Simulation summary

r²SCAN run on LiBa2GaO4 (P3221, no. 154) finished: ΔH_f = -2.56 eV/atom